Calculated properties

crystal  system  method  remark  ⟨d⟩ of the stretching bonds [Å]
amorphous SiO2 with 4.1 OH per nm²  band of the O-H stretch of OH bonded to Si (one mode per cell) at the reacting site after the step O-H* + (O)2HfCl2* → (O)3HfCl* + HCl (earlier: HfCl4 binds at O-H and loses Cl as HCl, then the grafted group loses Cl as HCl to another O-H), 1.5 nm² cell  PBEsol  one small patch, and a learned potential made the glass; the product may have lower forms  0.970